Calculated properties

Y3Si5 on silicon (111), with interfacial Sc / DFT-r2SCAN / interface energy -0.371 J/m²
HfCuGe2 in P4/nmm, (001) surface / DFT-r2SCAN / surface energy 1.78 J/m2
zirconium monosilicide on gallium phosphide (100) / DFT-r2SCAN / interface energy 0.835 J/m²
cubic gold (100) on orthorhombic TaVO5 (100) / r²SCAN+rVV10 with HSE06 band edges (remark: this method failed a lab check: a barrier's change between two metals on one substrate) / electron barrier 0.0217 eV / hole barrier 3.48 eV
WSeTe/MoxW1−xSe2 (x = 0.5) vdW heterojunction / r²SCAN+rVV10 with HSE06 band edges / electron barrier from the lower sheet into the upper 0.452 eV
nickel (001)/lithium gallate (100) (β-NaFeO2 structure) / r²SCAN+rVV10 / spacing 1.80 Å
orthorhombic zirconium disilicide (010)/cubic chromium nitride (100) interface / r²SCAN+rVV10 (remark: this method failed a lab check: work of separation) / work of separation 2.43 J/m²
Pm-3m LaPd3(100) on P212121 Rb2S5(001) / r²SCAN+rVV10 with HSE06 band edges (remark: this method failed a lab check: a barrier's change between two metals on one substrate) / electron barrier 1.19 eV / hole barrier 1.57 eV
silver on In2AsP (110) / r²SCAN with HSE06 band edges (remark: this method failed a lab check: a barrier's change between two contacts on one III–V crystal; this method failed a lab check: a barrier's change between two nitrides or other such compounds on Si or Ge) / electron barrier 0.111 eV / hole barrier 0.639 eV
cubic molybdenum (110) on tetragonal zinc phosphide (100), coincidence cell 2 / r²SCAN+rVV10 with HSE06 band edges (remark: this method failed a lab check: a barrier's change between two metals on one substrate) / electron barrier 0.798 eV / hole barrier 0.373 eV
BiClTe/bismuth oxybromide vdW heterojunction / r²SCAN+rVV10 with HSE06 band edges (remark: this method failed a lab check: barrier for holes) / hole barrier from the lower sheet into the upper -1.96 eV
Pm-3m TaIr3(110) on P213 RuSi(110) / r²SCAN+rVV10 (remark: this method failed a lab check: work of separation) / work of separation 5.16 J/m²
junction between germanium and Si0.3125Ge0.5625Sn0.125, pseudomorphic on Ge0.875Sn0.125(001) / HSE06 with spin–orbit coupling / electron barrier from the first layer into the second 0.0745 eV / hole barrier from the first layer into the second 0.161 eV / calculated first layer's gap 0.401 eV / calculated second layer's gap 0.637 eV
cubic cadmium sulfide (110)/tetragonal scandium vanadate (101) interface / r²SCAN+rVV10 / work of separation 0.519 J/m² / shortest distance across 2.31 Å / interface dipole 1.06 eV
cubic TiW (111) [bcc (111)]/monoclinic hexaindium heptasulfide (001) interface / r²SCAN+rVV10 (remark: this method failed a lab check: work of separation) / work of separation 3.28 J/m²
cubic titanium nitride (100)/tetragonal praseodymium oxytelluride (103) interface / r²SCAN+rVV10 / shortest distance across 2.02 Å / interface dipole -0.0893 eV
junction between InxAl1−xSb (x = 0.75) and InP1−xSbx (x = 0.9375), pseudomorphic on In0.875Al0.125Sb(001) / HSE06 with spin–orbit coupling (remark: a layer has next to no gap) / electron barrier from the first layer into the second -0.357 eV / hole barrier from the first layer into the second -0.0578 eV / calculated first layer's gap 0.459 eV / calculated second layer's gap 0.0440 eV
cubic titanium nitride (100)/tetragonal InGaSb2 (001) [zincblende (100)] interface / r²SCAN+rVV10 (remark: this method failed a lab check: work of separation) / work of separation 0.756 J/m²
cubic YZn (100)/tungsten (110) [Im-3m] interface, coincidence cell 4 / r²SCAN+rVV10 / work of separation 3.71 J/m² / shortest distance across 2.48 Å / contact potential -0.633 eV
trigonal barium zincate (01-12)/cubic indium phosphide (110) / r²SCAN+rVV10 with HSE06 band edges / valence offset (film less substrate) -1.21 eV / conduction offset (film less substrate) 1.38 eV
hexagonal Zr3Al3C5 (0001)/hexagonal LaGa2 (10-11) interface / r²SCAN+rVV10 / work of separation 2.25 J/m² / shortest distance across 2.58 Å / contact potential -0.668 eV
monoclinic alumina (100)/cubic sodium bromide (100) interface / r²SCAN+rVV10 / work of separation 0.259 J/m² / shortest distance across 3.08 Å / interface dipole 0.209 eV
monoclinic Bi2Se3O10 (110)/hexagonal molybdenum disulfide (0001) / r²SCAN+rVV10 with HSE06 band edges / valence offset (film less substrate) -2.25 eV / conduction offset (film less substrate) 0.991 eV
tungsten iron boride (WFeB) in Pnma, (210)-oriented surface / DFT-r2SCAN / surface energy 3.10 J/m2
platinum ditelluride/gallium selenide vdW heterojunction / HSE06 with r²SCAN's spin-orbit shift / calculated lower sheet's gap 2.98 eV / calculated upper sheet's gap 0.646 eV
rhombohedral barium hexafluorostannate (11-20)/cubic carbon (100) interface, coincidence cell 2 / r²SCAN+rVV10 / work of separation 0.287 J/m² / shortest distance across 2.75 Å / interface dipole 0.0937 eV
MoTeS/MoxW1−xTe2 (x = 0.75) vdW heterojunction / r²SCAN+rVV10 / binding energy 18.0 meV/Å² / spacing 3.56 Å / interface dipole 0.216 eV
gold indium oxide (AuIn3O6) in P-1 / DFT-r2SCAN / bulk modulus 171 GPa
cubic gallium arsenide (100)/trigonal CaZn2As2 (10-11) interface, coincidence cell 3 / r²SCAN+rVV10 / work of separation 0.741 J/m² / shortest distance across 2.47 Å / interface dipole 0.712 eV
P4/nmm BaHfN2(001) on P4mm BaTiO3(100) / r²SCAN+rVV10 with HSE06 band edges / valence offset (film less substrate) 0.958 eV / conduction offset (film less substrate) -0.184 eV
junction between In0.1875Al0.3125Ga0.5As0.6875Sb0.3125 and InxGa1−xAs (x = 0.625), pseudomorphic on InP(001) / HSE06 with spin–orbit coupling / electron barrier from the first layer into the second -0.639 eV / hole barrier from the first layer into the second 0.113 eV / calculated first layer's gap 1.06 eV / calculated second layer's gap 0.536 eV
tetragonal bismuth oxytelluride (112)/hexagonal molybdenum diselenide (0001) / r²SCAN+rVV10 with HSE06 band edges / valence offset (film less substrate) 0.671 eV / conduction offset (film less substrate) -0.529 eV